Calculated properties

bare Cu(111), reaction Ru(tmm)(CO)3 → Ru(tmm)(CO)2* + CO* (Ru(tmm)(CO)3 = tricarbonyl(trimethylenemethane)ruthenium) at a full inhibitor layer of benzenethiol (bound by PhSH → C6H5S* + ½ H2; 5.4 per nm²), less one molecule per cell,, 1.48 nm² cell, gas at 10 Pa
functional: transition-state theory on r2SCAN+rVV10
remark: not checked against measurements; a higher saddle may lie on the way; a lower path may exist; the inhibitors move aside, over an unknown barrier; with estimated vibrations
lg(A/s⁻¹) for the forward reaction of the adsorbed reactant, T = 250 °C: 13.0
common logarithm of the forward reaction rate coefficient (per second, from the adsorbed state) at 250 °C: -18.1

bare W(110) surface, reaction [S]* + Hf(OiPr)4 → OiPr* + [S]Hf(OiPr)3* (Hf(OiPr)4 = tetraisopropoxohafnium) at a full inhibitor layer of butanethiol (bound by BuSH → C4H9* + S* + ½ H2; 2.7 per nm²), lateral cell area 1.48 nm², under 10 Pa of gas
functional: transition-state theory on r2SCAN+rVV10
remark: not checked against measurements; an unconfirmed saddle; with estimated vibrations
lg(A/s⁻¹) for the forward reaction of the adsorbed reactant, T = 250 °C: 10.3
common logarithm of the forward reaction rate coefficient (per second, from the adsorbed state) at 250 °C: 0.2

amorphous Al2O3 surface bearing 7.2 OH groups per nm², reaction [C2H3O2]* + AlMe3 → Me* + [C2H3O2]AlMe2* (AlMe3 = trimethylaluminium) at a full inhibitor layer of acetic acid (bound by AcOH + OH* → C2H3O2* + H2O; 5.4 per nm²), less one molecule per cell,, lateral cell area 1.11 nm², under 10 Pa of gas
functional: transition-state theory on r2SCAN+rVV10
remark: not checked against measurements; one patch of a glass that a learned potential made; the reference layer relaxed to a lower form; the slab has a lower form; with estimated vibrations
lg(A/s⁻¹) for the forward reaction of the adsorbed reactant, T = 250 °C: 13.1
common logarithm of the forward reaction rate coefficient (per second, from the adsorbed state) at 250 °C: -6.0

bare Ru(0001), reaction Hf(OtBu)4 → Hf(OtBu)3* + OtBu* (Hf(OtBu)4 = tetrakis(tert-butoxo)hafnium) at a full inhibitor layer of bis(dimethylamino)dimethylsilane (bound by SiMe2(NMe2)2 → SiC6H17N2* + ½ H2; 1.9 per nm²), less one molecule per cell,, 1.57 nm² cell, gas at 10 Pa
functional: transition-state theory on r2SCAN+rVV10
remark: not checked against measurements; with estimated vibrations
lg(A/s⁻¹) for the forward reaction of the adsorbed reactant, T = 250 °C: 11.8
common logarithm of the forward reaction rate coefficient (per second, from the adsorbed state) at 250 °C: -14.7

amorphous SiO2 surface bearing 4.1 OH groups per nm², reaction [C2H3O2]* + TiCl4 → Cl* + [C2H3O2]TiCl3 at a full inhibitor layer of acetic acid (bound by AcOH + OH* → C2H3O2* + H2O; 3.4 per nm²), lateral cell area 1.45 nm², under 10 Pa of gas
functional: transition-state theory on r2SCAN+rVV10
remark: not checked against measurements; an unconfirmed saddle; one patch of a glass that a learned potential made; the slab has a lower form; with estimated vibrations
lg(A/s⁻¹) for the forward reaction of the adsorbed reactant, T = 250 °C: 13.1
common logarithm of the forward reaction rate coefficient (per second, from the adsorbed state) at 250 °C: -0.2

bare Mo(110) surface, reaction Hf(NMe2)4 → Hf(NMe2)3* + NMe2* (Hf(NMe2)4 = tetrakis(dimethylamido)hafnium) at a full inhibitor layer of trimethoxy(propyl)silane (bound by Si(nPr)(OMe)3 → SiC5H13O2* + CH2O* + ½ H2; 2.0 per nm²), lateral cell area 1.54 nm², under 10 Pa of gas
functional: transition-state theory on r2SCAN+rVV10
remark: not checked against measurements; an unconfirmed saddle; the inhibitors move aside, over an unknown barrier; with estimated vibrations
lg(A/s⁻¹) for the forward reaction of the adsorbed reactant, T = 250 °C: 9.0
common logarithm of the forward reaction rate coefficient (per second, from the adsorbed state) at 250 °C: -3.8

bare TiN(100), reaction [C6H6N]* + Ru(tmm)(CO)3 → [C6H6N]Ru(tmm)(CO)2* + CO (Ru(tmm)(CO)3 = tricarbonyl(trimethylenemethane)ruthenium) at a full inhibitor layer of aniline (bound by aniline → C6H6N* + ½ H2; 4.5 per nm²), 1.78 nm² cell, gas at 10 Pa
functional: transition-state theory on r2SCAN+rVV10
remark: not checked against measurements; from a constrained structure, not a true saddle; its electronic state is in doubt; with estimated vibrations
lg(A/s⁻¹) for the forward reaction of the adsorbed reactant, T = 250 °C: 11.3
common logarithm of the forward reaction rate coefficient (per second, from the adsorbed state) at 250 °C: -43.1

amorphous HfO2 surface bearing 6.7 OH groups per nm², reaction [C4H9S]* + Hf(NMe2)4 → NMe2* + [C4H9S]Hf(NMe2)3 (Hf(NMe2)4 = tetrakis(dimethylamido)hafnium) at a full inhibitor layer of butanethiol (bound by BuSH + OH* → C4H9S* + H2O; 3.3 per nm²), less one molecule per cell,, lateral cell area 1.19 nm², under 10 Pa of gas
functional: transition-state theory on r2SCAN+rVV10
remark: not checked against measurements; from a constrained structure, not a true saddle; one patch of a glass that a learned potential made; the products lie above the transition state; the top may be a constrained point on the way into the layer; with estimated vibrations
lg(A/s⁻¹) for the forward reaction of the adsorbed reactant, T = 250 °C: 16.0
common logarithm of the forward reaction rate coefficient (per second, from the adsorbed state) at 250 °C: 9.3

a-Si3N4 surface bearing 4.3 NH2 groups and 4.3 NH groups per nm², reaction [C5H9O2]* + HfCl4 → Cl* + [C5H9O2]HfCl3 at a full inhibitor layer of pivalic acid (bound by tBuCOOH + NH2* → C5H9O2* + NH3; 3.4 per nm²), lateral cell area 1.16 nm², under 10 Pa of gas
functional: transition-state theory on r2SCAN+rVV10
remark: not checked against measurements; from a constrained structure, not a true saddle; its edge-sharing tetrahedra may be unusually reactive; one patch of a glass that a learned potential made; the slab has a lower form; with estimated vibrations
lg(A/s⁻¹) for the forward reaction of the adsorbed reactant, T = 250 °C: 10.8
common logarithm of the forward reaction rate coefficient (per second, from the adsorbed state) at 250 °C: -24.7